Calculated properties

| formula | case | theory | remark | quadrupole coupling C_Q of ¹⁷O [MHz] | field-gradient asymmetry η |
|---|---|---|---|---|---|
| amorphous In-Ga oxide (In:Ga = 1:5) | O atom (bonded to 1 In and 1 Ga; to 1 In and 2 Ga without the defect; 2.45 Å from the defect) at an O vacancy with two H 4.2 and 7.2 Å away (charge +2; as one H on metal and a hydroxyl; the missing O was bonded to 3 Ga; the metals nearest to the vacant site are Ga at 1.9 Å, Ga at 2.2 Å, Ga at 2.3 Å, Ga at 3.0 Å and Ga at 3.0 Å) | r2SCAN | such values missed their lab check; a learned potential made the glass | 5.51 | 0.34 |